DFT results

a-InGaZnO4 at a low density of 4.75 g/cm³, O atom (bonded to 2 In and 1 Zn at 1.91 to 2.07 Å), defect-free, melt-quenched sample 4 / r2SCAN with semicore states (remark: such values missed their lab check; a learned potential made the glass; the sign means little, as η is near 1) / ¹⁷O quadrupolar coupling constant C_Q 5.58 MHz
a-SiO2 (4.1 OH/nm²), reaction Ru(tmm)(CO)3 → Ru(tmm)(CO)2* + CO (Ru(tmm)(CO)3 = tricarbonyl(trimethylenemethane)ruthenium) at a full inhibitor layer of butylphosphonic acid (bound by BuPO3H2 + OH* → PC4H10O3* + H2O; 3.4 per nm²), supercell area 1.45 nm², p_gas = 10 Pa / transition-state theory on rev-vdW-DF2//r2SCAN+rVV10 (remark: not checked against measurements; from a constrained structure, not a true saddle; one patch of a glass that a learned potential made; the final products' energy is unknown; the slab has a lower form; with estimated vibrations) / log10(net TOF / s⁻¹) at 150 °C, without competing reactions -42.2 / log10(net TOF / s⁻¹) at 250 °C, without competing reactions -34.5 / log10(net TOF / s⁻¹) at 350 °C, without competing reactions -29.2
the transition state for diffusion of N into the Mo(110) surface, the most weakly bound atom of an adsorbed layer of 10.7 N atoms/nm² (6 per cell), with the others left on the surface, between its most stable site up to 2.15 Å deep and that 2.15 to 4.3 Å deep / rev-vdW-DF2 / greatest distance moved by a host atom under the combined influence of the cell's N atoms 0.43 Å / host deformation energy E_def (per cell, all N atoms combined) 2.66 eV
a-HfO2 (6.7 OH/nm²), F atom (bonded to N; one of 3 alike) of intact adsorbed NF3, adsorbed at an areal density of 0.84/nm² / r2SCAN+rVV10 (remark: one small patch, and a learned potential made the glass) / d(F–N) 1.37 Å / height above the topmost non-hydrogen atom of the adsorbate-free surface -0.1 Å
a-Al2O3 (7.2 OH/nm²), reaction O-H* + Ru(tmm)(CO)3 → O-Ru(CO)3(tmm·H)* (Ru(tmm)(CO)3 = tricarbonyl(trimethylenemethane)ruthenium) at a full inhibitor layer of ethanol (bound by EtOH + OH* → C2H5O* + H2O; 5.4 per nm²), supercell area 1.11 nm², p_gas = 10 Pa / transition-state theory on r2SCAN+rVV10 (remark: not checked against measurements; from a constrained structure, not a true saddle; one patch of a glass that a learned potential made; the slab has a lower form; with estimated vibrations) / lg(A/s⁻¹) for the forward reaction of the adsorbed reactant, T = 250 °C 12.0 / log10 of the forward rate constant from the adsorbed state (s⁻¹) at 250 °C -30.5
Si(100)-(2×1):H (one H on each dimer atom) with 6.8 H per nm² replaced by I, reaction H(surface) + HI(g) → I(surface) + H2(g), 1.18 nm² surface cell / r2SCAN+rVV10 (remark: this method missed its lab check on metals) / mean energy change of the reaction on going from zero to this coverage -0.80 eV / mean reaction energy between 5.1 nm⁻² and this coverage -0.52 eV
LuRuB2 (Pnma), r2SCAN structure, axes b < a < c / r2SCAN + Boltzmann transport with a constant mean free path (remark: this method missed its lab check) / 295 K ordinary Hall coeff. (low field, B along a, − for electrons, + for holes) 3.53 ×10⁻¹⁰ m³/C / low-field Hall coefficient R0 for H ∥ b at T = 295 K 5.75 ×10⁻¹⁰ m³/C / normal Hall coefficient at 295 K in a weak magnetic field parallel to c (negative for n-type conduction) 2.67 ×10⁻¹⁰ m³/C / orientationally averaged weak-field ordinary Hall coefficient at 295 K 3.99 ×10⁻¹⁰ m³/C
bare Ru(0001), tetrakis(dimethylamido)hafnium adsorbed on a full inhibitor layer of benzenethiol (bound by PhSH → C6H5* + S* + ½ H2; 1.9 per nm²), 1.57 nm² cell, gas at 10 Pa / transition-state theory on rev-vdW-DF2//r2SCAN+rVV10 (remark: not checked against measurements; with estimated vibrations) / base-10 logarithm of the equilibrium fractional coverage of the intact adsorbate at 250 °C, without reactions -8.9
solid Hf(C9H27Si4)(NMe2)3 (C9H27Si4 has SMILES C[Si](C)(C)[Si-]([Si](C)(C)C)[Si](C)(C)C), 2 formula units per primitive cell of the R3c molecular crystal / r2SCAN-D4//rev-vdW-DF2 (remark: the same calculation in rev-vdW-DF2 missed its lab check on differences between like compounds; melting and decomposition are ignored; this method overstates metal-organics' vapor pressures, on average over tenfold) / decimal logarithm of the saturated vapour pressure in Pa at 25 °C -2.8 / decimal logarithm of the saturated vapour pressure in Pa at 125 °C 2.3 / decimal logarithm of the saturated vapour pressure in Pa at 175 °C 4.0 / decimal logarithm of the saturated vapour pressure in Pa at 225 °C 5.4 / sublimation temperature T_sub at a vapour pressure of 1 mmHg 393 K
amorphous Si3N4 with NH2 and NH (rearranged, 2.6 NH2/nm² replaced by F), 1.16 nm² surface cell / r2SCAN+rVV10 (remark: one patch of a glass that a learned potential made) / valence band maximum of the slab's upper half relative to vacuum -6.02 eV / conduction band edge of the slab's upper half on the absolute (vacuum) scale -1.43 eV
dissociative electron capture by gaseous Al(OH)3 to form the Al(OH)2⁻ anion and neutral OH / ωB97M-V//ωB97X-D3(BJ) (remark: not checked against measurements) / thermochemical threshold at 0 K 4.06 eV
In-Zn-O in the amorphous phase (In:Zn at. ratio 5:1), In atom (bonded to 6 O at 2.07 to 2.50 Å), defect-free, melt-quenched sample 2 / HSE06 on r2SCAN geometries (remark: such values missed their lab check, which had only other elements; a learned potential made the glass; the sign means little, as η is near 1) / C_Q (e²qQ/h) of ¹¹⁵In 244 MHz
monoclinic (P21/c) Hf0.5Zr0.5O2 with Ba on 3.12% of the cation sites and compensating vacancies on 1.56% of the O sites, stress-free, one quasi-random Zr16Hf15BaO63 cell / LDA (remark: not checked against measurements) / shortest pseudocubic lattice parameter 5.066 Å / intermediate-length cell edge in the pseudocubic setting 5.187 Å / longest pseudocubic lattice constant 5.233 Å